Task: estimate the optB88-vdW//rev-vdW-DF2 result for the conversion of adsorbed CHCHCHCHCC and adsorbed oxygen into adsorbed CCHCHCHCC and adsorbed OH on Rh(100) (remark: the same calculation in rev-vdW-DF2 missed its lab check).
Answer: activation barrier from the separately adsorbed reactants 0.93 eV

Task: estimate the r2SCAN on r2SCAN+rVV10 geometries result for an F atom (bonded to W; F-W 1.87 Å) of intact adsorbed WF6 on bare W(110) slab (areal coverage of 0.88 per square nanometer) (remark: at best metastable, as a reacted form is lower).
Answer: Bader charge of F (ground state) -0.59 e

Q: What does DD-r2SCAN give for a substitutional N impurity at the O site complexed with a substitutional N impurity at the O site in m-HfO2 (3-fold Hf-coordinated O site (mean distance 2.08 Å) and 3-fold Hf-coordinated O site (mean distance 2.08 Å), total magnetic moment 1 μB for q = +1 and 0 μB for q = 0) (remark: it has rearranged away from the named sites; one charge is never the lowest (negative U); the host also self-traps holes; such values missed their lab check)?
A: The vertical emission energy if radiative (hole capture at charge 0) is 1.87 eV and the vertical photoionization energy (hole release from charge +1) is 4.69 eV.

Task: estimate the LAK on r2SCAN geometries result for an O atom (bonded to 3 In at 1.99 to 2.13 Å) in a-In–Ga–Zn–O with cation ratio In:Ga:Zn = 3:1:1 (defect-free, melt-quenched sample 6) (remark: such values missed their lab check; a learned potential made the glass; the sign means little, as η is near 1).
Answer: quadrupole coupling C_Q of ¹⁷O 4.17 MHz